Computed values

At the EAM (force field) level, L12 AgPt3 (under uniaxial strain of +1.6% in the [001] direction) (remark: without LO-TO splitting) shows an ω_max(Γ) of 187 cm^-1.